Crystal & Symmetry & Case & Theory & Remark & Result & experimental value \\
\hline
SnZrTe4 & - & V_Te⁰ (next to 1 Sn and 2 Zr) in a sheet, 36-atom cell, from the pure elements & r2SCAN+D3(BJ) & doubtful: it includes the strain energy of another functional's geometry & defect formation enthalpy ΔHf 0.67 eV & - \\
Sn2SSe & R-3m & (11-20) face, 4.1 Å film & DFT-PBEsol & - & IP 4.86 eV & - \\
FeNi & R-3m & - & DFT-PBEsol & - & cell parameter a 2.474 Å; lattice parameter c 12.20 Å; density 8.820 g/cm3; mean nearest-neighbour distance 2.474 Å; separation of the closest pair of atoms 2.474 Å & FeNi (tetrataenite, P4/mmm): density 8.28 g/cm³ \\
sodium tetraselenophosphate & P-421c & - & DFT-PBE & - & orientationally averaged effective hole mass (harmonic average) 0.813 m_e & - \\